Task: estimate the r2SCAN+rVV10 result for the francium potassium gadolinium iodide Fr2KGdI6 (Fm-3m).
Answer: valence band effective density of states Nv at 300 K 3.5e+20 cm⁻³, separation of the two highest valence bands in the VBM spin channel 0.00 eV and E_VBM − E_VBM(opposite spin) 0.01 eV

Q: What does r2SCAN+rVV10 give for the strontium cerium phosphide SrCeP2 (R-3m)?
A: The valence-band hole effective mass within the ab plane is 1.2 m₀ and the effective hole mass along the crystallographic c axis is 1.6 m₀.

Task: estimate the r²SCAN result for intermetallic ZrAu4Zn3 (R-3m).
Answer: interband imaginary permittivity ε″ at 0.5 eV 125, interband imaginary permittivity ε″ at 0.75 eV 62, interband imaginary permittivity ε″ at 1 eV 35, interband imaginary permittivity ε″ at 1.25 eV 27, interband imaginary permittivity ε″ at 1.5 eV 18 and interband imaginary permittivity ε″ at 2 eV 13

Task: estimate the r²SCAN result for the nickel platinum boride Ni2Pt5B4 (C2/m).
Answer: N(EF) including spin-orbit coupling 0.33 per eV per atom and atomisation energy per atom including spin-orbit effects 5.60 eV/atom

Q: What does r²SCAN give for Li4MgPoO6 (C2)?
A: The electron mass 10° off the [101] direction is 0.62 m₀, the electron m* (∥ b) is 0.73 m₀ and the electron mass 10° off the [10−1] direction is 1.1 m₀.

Q: What does r2SCAN+rVV10 give for La6Ge2AsSe3 (C2/m)?
A: The CIELAB lightness L* is 61, the CIE a* is 1, the b* is -5 and the chroma in the CIE L*a*b* colour space is 5.

Q: What does r²SCAN give for intermetallic TiNi6Al6 (Immm)?
A: The smallest nickel–nickel separation d_min is 2.42 angstrom, the distance between the nearest nickel and aluminum atoms is 2.43 angstrom and the distance between the nearest titanium and aluminum atoms is 2.67 angstrom.

Task: estimate the r2SCAN+rVV10 result for the francium thallium chloride FrTlCl2 (R-3m).
Answer: mean Bader effective charge QB of Fr 0.86 e, mean Bader effective charge QB of Tl 0.73 e and mean Bader effective charge QB of Cl -0.80 e

Task: estimate the r²SCAN result for CaYGa2 (Amm2).
Answer: mean Bader basin volume V_Bader of Ca 15.1 Å³, mean Bader basin volume V_Bader of Y 19.2 Å³ and mean Bader basin volume V_Bader of Ga 32.6 Å³

Task: estimate the r²SCAN result for RbUO3Cl (P21/m).
Answer: electron m* (∥ b) 7.8 m₀

Q: What does r2SCAN+rVV10 give for the indium zirconium fluoride In2ZrF6 (P-3m1)?
A: The electron effective mass m* is 0.66 m₀.

Task: estimate the r2SCAN+U shifted to the HSE06 gap result for the thallium iron fluoride TlFeF3 (Cmmm).
Answer: index of refraction for a-polarized light (589 nm) 1.87, RI at 589 nm (along b) 1.86 and refractive index at 589 nm for light polarized along c 1.85

Q: What does r²SCAN give for intermetallic ScNb2Pt9 (P4/mmm)?
A: The mean Bader effective charge QB of Sc is 1.73 e, the mean Bader effective charge QB of Nb is 1.69 e and the mean Bader effective charge QB of Pt is -0.57 e.

Q: What does r²SCAN give for intermetallic Cr2Ni9Rh (P4/mmm)?
A: The real part ε1 of the complex permittivity for 633 nm light is -9.5 and the imaginary permittivity ε″ at 633 nm is 25.

Task: estimate the r2SCAN+U result for LiFe(HPO3)2 (I-42d).
Answer: incompressibility 51 GPa

Q: What does r²SCAN give for the 237Np Mössbauer spectrum of potassium silver neptunium bromide KAg2NpBr8 (P-1)?
A: The neptunium isomer shift referenced to NpAl2 is -2 mm/s.

Q: What does HSE give for Rb2BaP2O6 (C2/m)?
A: The calculated smallest valence-to-conduction band separation at the same k-point is 6.40 eV and the calculated electronic band gap Eg with SOC included is 6.00 eV.

Task: estimate the r²SCAN result for TaNb5Pt2 (P-4m2).
Answer: principal component of the electric field gradient at the tantalum site 9.54 ×10²¹ V/m², EFG asymmetry parameter η at the Ta site 0.00, magnitude of e²qQ/h at the Ta site 731 MHz and highest nuclear quadrupole resonance frequency of tantalum 157 MHz

Task: estimate the HSE result for K2NpSbTe4 (P2/m).
Answer: calculated Eg 1.50 eV

Q: What does r²SCAN give for intermetallic Sr6Pd2Zn (P-31m)?
A: The Sr-4d N(EF) per eV per Sr atom is 0.34, the Pd-4d N(EF) per eV per Pd atom is 0.019 and the Zn-3d N(EF) per eV per Zn atom is 0.001.

Q: What does r²SCAN give for intermetallic Nb6MnGa2 (P-62m)?
A: The saturation magnetization is 0.045 T and the DOS spin polarization at EF is -15 %.

Q: What does r²SCAN give for intermetallic Cu3AgZn4 (P4/mmm)?
A: The calculated Eg is 0.00 eV.

Task: estimate the r2SCAN+rVV10 result for NaH4I (Immm).
Answer: hole mass along the a-axis 0.45 m₀ and hole effective mass along b 2.0 m₀

Task: estimate the r²SCAN result for Ti4W2Si3C3 (C2/c).
Answer: principal component of the electric field gradient at the tungsten site -5.66 ×10²¹ V/m² and EFG asymmetry parameter η at the W site 0.33

Q: What does r²SCAN give for NaCuZrTeSe2 (Cmcm)?
A: The real part ε1 of the complex permittivity for 633 nm light is 8.5 and the imaginary permittivity ε″ at 633 nm is 9.6.

Q: What does r2SCAN+rVV10 give for Ba3PS (P21/m)?
A: The C46 is 1.9 GPa.

Task: estimate the r²SCAN result for intermetallic YAg2In (P63/mmc).
Answer: 5p orbital population per In atom (occupied states) 2.6 and centroid of the occupied In 5p PDOS (EF = 0) -2.40 eV

Q: What does r²SCAN give for the cesium sodium iridium hydride Cs2NaIrH6 (P-3m1)?
A: The mean Bader effective charge QB of Cs is 0.81 e, the mean Bader effective charge QB of Na is 0.83 e, the mean Bader effective charge QB of Ir is 0.08 e and the mean Bader effective charge QB of H is -0.42 e.

Q: What does r2SCAN+rVV10 give for the calcium lanthanum telluride CaLa2Te4 (Cmcm)?
A: The principal component of the electric field gradient at the calcium site is 2.32 ×10²¹ V/m², the EFG asymmetry parameter η at the Ca site is 0.53, the magnitude of e²qQ/h at the Ca site is 2.29 MHz, the highest nuclear quadrupole resonance frequency of calcium is 0.476 MHz, the principal component of the electric field gradient at the lanthanum site is -2.59 ×10²¹ V/m² and the EFG asymmetry parameter η at the La site is 0.25.

Q: What does r²SCAN give for intermetallic UNi2Al3 (P6/mmm)?
A: The density of states at the Fermi energy is 0.46 per eV per atom.

Task: estimate the r²SCAN result for the magnesium cobalt ruthenium phosphide MgCo3Ru3P4 (P-6m2).
Answer: distance between the nearest cobalt and phosphorus atoms 2.30 angstrom, distance between the nearest ruthenium and phosphorus atoms 2.32 angstrom and distance between the nearest magnesium and phosphorus atoms 2.82 angstrom

Task: estimate the r2SCAN+rVV10 result for platinum dioxide (R-3m).
Answer: principal component of the electric field gradient at the oxygen site -8.08 ×10²¹ V/m², EFG asymmetry parameter η at the O site 0.00, magnitude of e²qQ/h at the O site 5.00 MHz and highest nuclear quadrupole resonance frequency of oxygen 1.50 MHz